DFT results

| Formula | Space group | System | lab value | Functional | Result |
|---|---|---|---|---|---|
| Ti2GaN | P63/mmc | - | a = 3.003 Å (hexagonal) | r2SCAN+D3 | lattice constant a 2.982 Å; lattice constant c 13.182 Å |
| gamma-CuI | F-43m | on the r2SCAN+rVV10 structure | - | r2SCAN+rVV10 with independent particles and G0W0's gap, at long wavelengths | birefringence 0.000 |